Simulation summary

Calculations on single-atom Ge on H-saturated diamond(111) (one H per top-layer C) with transition-state theory on rev-vdW-DF2 with r2SCAN+rVV10's prefactor (remark: the same calculation in r2SCAN+rVV10 missed its lab check on barriers; the search for paths was incomplete; only a scale, as the barrier is under 3 kT) yield a site-to-site jump frequency per path along the easiest direction at 25 °C of 2.1e+11 s⁻¹, a site-to-site jump frequency per path along the easiest direction at 100 °C of 3e+11 s⁻¹, a site-to-site jump frequency per path along the easiest direction at 250 °C of 4.5e+11 s⁻¹ and a site-to-site jump frequency per path along the easiest direction at 400 °C of 5.6e+11 s⁻¹. Calculations on a free-standing 0.49 nm diameter [001] nanowire of Cu3Al in Pmmn (with the a axis shorter than b, 7 atoms per repeat, as Al2Cu5) with DFT-r2SCAN yield a fractional coordination loss 1 − ⟨Z⟩/Z_bulk of the ideal cut (neighbors within 3.08 Å) of 50 % and a share of atoms with fewer nearest neighbours than in the bulk (ideal cut) of 100 %. With ωB97M-V//ωB97X-D3(BJ), we obtain for the gas-phase conversion of Si(OCH3)4 to Si(NHNH2)(OCH3)3 via protonolysis by N2H4 with release of CH3OH (remark: this method missed its lab check on activation energies) a singlet TS enthalpy relative to isolated reactants (T = 298 K) of 103.7 kJ mol⁻¹. Calculations on the reaction O-H* + SnBr4 → O-SnBr3* + HBr (first ligand exchange) on hydroxylated monoclinic HfO2(-111) surface bearing 2.3 terminal OH and 2.3 bridging OH per nm² (1.31 nm² cell) with HSE06-D3(BJ)//r2SCAN+rVV10 yield a calculated HOMO–LUMO gap of the thin slab before reaction (including surface states) of 5.93 eV, an E_HOMO − E_vac of the slab before the reaction step of -7.75 eV, a pre-reaction slab LUMO (vs. vacuum) of -1.82 eV, a calculated energy gap of the reacted thin slab including surface states once any gaseous product has left of 4.28 eV, a vacuum-aligned highest occupied eigenvalue of the slab in the final state without any gas-phase product of -7.90 eV and a vacuum-referenced LUMO level of the slab after the step and desorption of any gaseous product of -3.62 eV. Calculations on the reaction Ti(CH3CH(CH3)O)4* → Ti(CH3CH(CH3)O)3(CH3C(CH3)O)* + H* on Si-terminated C54-TiSi2(111) precovered with 8.8 Si per nm² (1.82 nm² cell) with harmonic transition-state theory on RPBE//rev-vdW-DF2 (remark: the barrier may be too high, as the path starts above the reactants' lowest state; the search may have missed a lower arrangement of the layer; may be too fast, as any rise to the separated fragments isn't counted; the reactant is unbound in this method, so this means little) yield a decadic logarithm of the forward rate coefficient in s⁻¹ at 200 °C of -3.4, a decadic logarithm of the forward rate coefficient in s⁻¹ at 300 °C of -0.5 and a decadic logarithm of the forward rate coefficient in s⁻¹ at 400 °C of 1.5. Calculations on the reaction Hf(py)2* + 4 F* → Hf vacancy + HfF4(py)2(g) (py = pyridine) at a top Hf atom (originally bonded to 6 F; already out on the surface, 6.3 Å from its lattice site) on fluorinated m-HfO2(-111), F areal density 18.3 × 10¹⁴ cm⁻² (in a rebuilt form of the surface, 1.31 nm² cell) with ωB97M-V//r2SCAN+rVV10 (remark: not checked against measurements; crowded by its periodic images; the surface has many rebuilt forms, and lower ones may exist; the surface is metastable, as it has a lower form) yield a desorption energy of the etching product of 3.92 eV. With transition-state theory on ωB97M-V//PBE0-D3(BJ), we obtain for the gas-phase reaction TaCl4(NMe2) → TaHCl4 + MeN=CH2 (remark: not checked against measurements; the saddle lies below the separated products) a common logarithm of the unimolecular rate coefficient in the high-pressure limit (s⁻¹), 400 °C of -0.8. Calculations on a freestanding Hf0.5Zr0.5O2 membrane with (101) faces and 6 cation layers, derived from the tetragonal P42/nmc polymorph (indexed on a 3.6 × 3.6 × 5.2 Å cell, Hf and Zr in alternate planes, bare, doped with 2 In for Hf and 1 O vacancy per 45 Å² cell, dopants in the outermost cation layer) with one-shot HSE06 on r2SCAN+rVV10 orbitals and geometries (remark: not checked against measurements; includes the doped film's leaving its phase) yield a solution energy per In, taking up bixbyite In2O3 and giving off monoclinic HfO2 of -0.471 eV per In. Calculations on Ge-substituted ZnO in the rocksalt structure (cation-site occupancy: 4.17% Ge, 4.17% compensating vacancies) (stress-free, one quasi-random Zn44Ge2O48 cell) with HSE06 on r2SCAN+rVV10 geometries (remark: this method missed its lab check) yield a calculated energy band gap (counting any defect levels) of 2.87 eV. Calculations on an isolated pair of neutral Ta and Hg atoms (lowest electronic state found, the interaction energy over the bare nuclei's repulsion) with scalar-relativistic r2SCAN (remark: not checked against measurements; lacks spin-orbit coupling, which matters here) yield a screening function χ at an internuclear separation of 2 Å of 0.000102, a screening function χ at an internuclear separation of 2.2 Å of 3.81e-05, a screening function χ at an internuclear separation of 2.4 Å of 6.99e-06, a screening function χ at an internuclear separation of 2.6 Å of -6.08e-06 and a screening function χ at an internuclear separation of 2.8 Å of -1.19e-05. With DFT-r2SCAN, we obtain for a Zn atom (with a share of the trapped electrons; neighbours O at 1.97, 2.11 and 2.30 Å; nearest metal Ga at 2.44 Å; 2.33 Å from the defect) at interstitial H (charge -1; as a hydroxyl; nearest metals Zn at 2.2 Å, Zn at 2.3 Å, Ga at 2.4 Å, Ga at 2.5 Å and Zn at 2.6 Å) in amorphous oxide of Ga and Zn in the atomic ratio 1:1 (remark: a learned potential made the glass; metals trap two of the electrons; includes a lasting rearrangement of the glass) a change in s-orbital occupation in the atomic sphere relative to the same atom in the defect-free structure of 0.09. With DFT-HSE06, we obtain for Si-substituted wurtzite Zn0.67Mg0.33O (cation-site fraction 2.08%) with compensating cation vacancies (cation-site fraction 2.08%) (stress-free, one quasi-random Zn30Mg16SiO48 cell) (remark: the same calculation in r2SCAN+rVV10 missed its lab check) an ε∞,⊥ of 3.28 and an ε∞,∥ of 3.34. Calculations on Re_6 cluster on β-Si3N4(10-10) with 4.5 NH2 and 4.5 NH groups per nm² (lowest form found, unreacted with the surface) with DFT-PBEsol (remark: the same calculation in r2SCAN+rVV10 missed its lab check; may include a change of the surface itself; rests on an intact structure that is metastable against reacting with the surface) yield a single-atom removal energy, referenced to an isolated adatom on the surface of 7.73 eV, a fragmentation energy into adsorbed clusters of 4 and 2 atoms of 7.75 eV and a fragmentation energy into adsorbed clusters of 3 and 3 atoms of 8.97 eV. With RPBE//r2SCAN+rVV10, we obtain for the etch reaction ScF3(s) + en(g) → ScF3(en)(g) (en = ethylenediamine) of ScF3 bulk phase in Pm-3m (remark: only r2SCAN+rVV10 has a lab check's verdict) a ΔE_rxn per atom removed (overall reaction) of 0.89 eV. Calculations on an In atom (with a share of the trapped electrons; neighbours O at 2.11, 2.13, 2.15, 2.56 and 2.64 Å; nearest metal Ga at 2.71 Å; 1.66 Å from the defect) at an O vacancy (charge 0; the missing O was bonded to 1 In and 2 Ga; nearest metals Ga at 1.6 Å, In at 1.7 Å, Ga at 1.9 Å, Ga at 3.0 Å and Ga at 3.4 Å) in amorphous oxide of In and Ga in the atomic ratio 1:2 with LAK on r2SCAN geometries (remark: such values missed their lab check, which had only other elements; a learned potential made the glass) yield a ¹¹⁵In quadrupolar coupling constant C_Q of 217 MHz and an EFG asymmetry parameter η of 0.81. With ωB97M-V//r2SCAN+rVV10, we obtain for the etch step (*F)(*P)(*PF)2InF2 → the surface without it + InF3(g) (InF3 leaving; once the site has reacted with 3 F2) on pristine InP(110) surface (1.47 nm² cell) (remark: not checked against measurements; a lower path may exist; it's only for a move to another site; the saddle may be that of another motion) a kinetic barrier of 0.76 eV and an energy barrier of the back reaction from an intermediate of 0.73 eV.